Calculated properties

Calculations on Tl3BiPo (space group P2_1/m, No. 11) with r2SCAN+rVV10 yield a colour CIELAB (L*) of 80, a colour CIELAB (a*) of 1, a colour CIELAB (b*) of -2 and a colour CIELAB (C*) of 2.